| Formula | Space group | Case | experiment | Method | Remark | E_surf [J m⁻²] |
|---|---|---|---|---|---|---|
| (1 0 1) tetragonal zirconium(IV) oxide surface | - | 5.9 Å film | ZrO2 (tetragonal, P42/nmc): mean surface energy 0.9 J/m² (nanostructure, surface enthalpy, nanocrystalline samples, area from XRD crystallite size, oxide melt solution calorimetry) | PBEsol | - | 1.1 |
| (0001) hexagonal tantalum disilicide surface | - | 10.9 Å film | - | PBE | doubtful: it includes the strain energy of another functional's geometry | 2.4 |
| (1 0 0) t-hafnium(IV) oxide surface | - | 8.8 Å film | - | MS2 | doubtful: it includes the strain energy of another functional's geometry | 1.6 |
| Pt | Fm-3m | (001) surface, 13.9 Å film | Pt (Fm-3m): mean surface energy 2.28 J/m² (polycrystal) | rVV10 | doubtful: it includes the strain energy of another functional's geometry | 2.1 |
| (1 1 0) Co2Ag surface | #139 | 9.4 Å film | - | PET-OMat-S (machine-learned potential) | - | 1.5 |
| L10 AuCu | P4/mmm | (110) surface, 16.0 Å film | - | EAM (force field) | - | 1.3 |
| (11-20) Mg3SSeTe surface | #156 | 8.6 Å film | - | r²SCAN | doubtful: it includes the strain energy of another functional's geometry | 0.4 |
| PdSn | Pnma | (001) surface, 12.6 Å film | - | PET-OMat-S (machine-learned potential) | - | 0.8 |